Simulation summary

Fe2Pt3Al (P4/mmm), (102) surface; r2SCAN; surface energy: 1.9 J/m2